Within r2SCAN on r2SCAN+rVV10 geometries, a surface Cu atom (bonded to 9 Cu, and to Mg of the adsorbate; level with the adsorbate-free surface's top heavy atom; one of 3 alike) beside reacted MgCp2 (split into C5H5Mg (on Cu) and C5H5 (on Cu)) on uncovered (111) face of copper (coverage 1.14 per nm²) (remark: other products may be lower) is found to have a Bader atomic charge q(Cu) in the electronic ground state of -0.27 e, a Q_Bader of Cu (final state, incl. core-hole charge) of 0.21 e and an initial-state ΔBE(Cu 2p3/2) range across like atoms (max − min) of 0.06 eV.
one Cu atom on free-standing monolayer h-BN with a Stone-Wales defect (where it lands from above) was studied in r2SCAN+rVV10 (remark: the atom heals the defect), where its net atomic charge of Cu from Bader analysis equals 0.05 e, its m_Hirshfeld(Cu) equals 0.69 Bohr magnetons, its total magnetic moment equals 1 Bohr magnetons and its shortest Cu–B distance d_min equals 2.17 Å.
Within r2SCAN meta-GGA, Cu_Pt at the unstable stacking fault along the 1/6[11-2] slip path on (111) in platinum (Fm-3m) is found to have a net atomic charge of Cu from Bader analysis, site nearest the fault plane of 0.48 e, a nearest-neighbour distance of Cu at the site closest to the fault plane of 2.735 Å, a Bader charge on Cu in the bulk-like region far from the fault of 0.48 e, a dNN(Cu) far from the fault of 2.742 Å and a ΔV_rel at a site remote from the fault plane of -3.2 Å³.
Within r2SCAN meta-GGA, Cu diffusion by exchange with a vacancy in titanium carbide (Fm-3m) (on Ti's site, paired with a vacancy of Ti) is found to have a QB(Cu, TS) from Bader charge analysis of 0.49 e, a transition-state copper magnetic moment of 0.0 Bohr magnetons, a V_rel (saddle point) of 6.0 Å³ and a shortest Cu–C separation in the transition-state geometry of 2.06 Å.
Within r2SCAN meta-GGA, substitutional Cu on the W site in amorphous Ta40W35Si25 (mean over sites) (remark: a learned potential made the glass) is found to have a net atomic charge of Cu from Bader analysis of -0.47 e, a volume enclosed by the zero-flux surfaces around Cu of 13.4 Å³, a magnetic moment per Cu atom of 0.0 Bohr magnetons and a d_min(Cu–X), X = any neighbouring atom of 2.37 Å.
Within r2SCAN meta-GGA, an additional copper atom in the amorphous Ta4N matrix (relaxed from the largest voids, mean over sites) (remark: a learned potential made the glass) is found to have a net Bader charge on Cu in the relaxed resting position of -0.98 e, a Bader volume of Cu at its equilibrium site of 14.7 Å³, a local magnetic moment of Cu in the relaxed position of 0.0 Bohr magnetons and a shortest interatomic distance from Cu after relaxation of 2.43 Å.
an additional copper atom in the amorphous Al2SiO5 matrix (charge 0, mean over cells' lowest sites) was studied in r2SCAN meta-GGA (remark: a learned potential made the glass), where its net atomic charge of Cu from Bader analysis equals 0.14 e and its total magnetic moment equals 1 Bohr magnetons.
Cu migration by the vacancy mechanism in MoC (P-6m2) (on C's site, paired with a vacancy of C) was studied in r2SCAN meta-GGA, where its Bader charge of Cu in the lowest-energy configuration equals -0.45 e, its magnetic moment of Cu in the lowest-energy state equals 0.0 Bohr magnetons, its defect relaxation volume in the ground state equals 8.4 Å³, its shortest Cu–Mo interatomic distance in the most stable configuration equals 2.31 Å and its shortest Cu–C interatomic distance in the most stable configuration equals 2.81 Å.
Interstitial copper at a (110) antiphase domain boundary in gallium phosphide (F-43m) (after sliding sideways from the ideal structure, charge +1) was studied in r2SCAN (VASP), where its net atomic charge of Cu from Bader analysis, lowest-energy site in the fault equals 0.3 e, its distance from Cu to its nearest P neighbour at the most energetically favourable site in the fault equals 2.312 Å, its Bader charge on Cu in the bulk-like region far from the fault equals 0.3 e and its shortest Cu–P bond length far from the fault equals 2.381 Å.
Within r2SCAN meta-GGA, an extra Cu atom in amorphous MgSiO3 (charge +1, mean over cells) (remark: a learned potential made the glass) is found to have a Bader atomic charge of Cu at the migration starting point of 0.67 e, an initial-state total magnetic moment for migration of 0 Bohr magnetons, a nearest-neighbor distance of Cu in the initial state of migration of 1.85 Å and a deformation energy of the glass, initial site of the hop of 0.71 eV.
Cu diffusion by exchange with a vacancy in ditantalum nitride (P-31m) (on Ta's site, paired with a vacancy of Ta) was studied in r2SCAN meta-GGA, where its Bader charge of Cu in the lowest-energy configuration equals 0.01 e, its magnetic moment of Cu in the lowest-energy state equals 0.0 Bohr magnetons, its defect relaxation volume in the ground state equals -6.2 Å³, its shortest Cu–N interatomic distance in the most stable configuration equals 2.19 Å and its shortest Cu–Ta interatomic distance in the most stable configuration equals 2.78 Å.
Cu migration by the interstitial mechanism in Ta5N6 (P63/mcm) was studied in r2SCAN meta-GGA, where its QB(Cu, TS) from Bader charge analysis equals 0.58 e, its transition-state copper magnetic moment equals 0.0 Bohr magnetons, its V_rel (saddle point) equals 13.4 Å³ and its shortest Cu–N separation in the transition-state geometry equals 1.79 Å.